First-principles data

Ni2AuSn2 [P3m1]; LDA; formation energy per atom: -0.27 eV atom⁻¹
Cu1 La1 Y1 Zn1 [F-43m, cubic]; AM05; formation energy per atom: -0.13 eV atom⁻¹
GaAu2Cu9 [P-3m1]; r2SCAN; formation energy per atom: -0.05 eV atom⁻¹
S3 Se2 Zn5 [R-3m, rhombohedral]; HSE06; formation energy per atom: -0.60 eV atom⁻¹
Ag1 As1 Y1 [P-6m2, hexagonal]; SCAN (remark: doubtful: it includes the strain energy of another functional's geometry); formation energy per atom: -0.82 eV atom⁻¹
Fe2 Pt1 [Cmmm, orthorhombic]; MACE-MPA-0 (machine-learned potential); formation energy per atom: -0.13 eV atom⁻¹
MgGa2SiSb4 [I-42m]; r2SCAN; formation energy per atom: -0.17 eV atom⁻¹
C2 Ga2 Mo3 Ti1 [P3m1, trigonal]; PBEsol; formation energy per atom: -0.40 eV atom⁻¹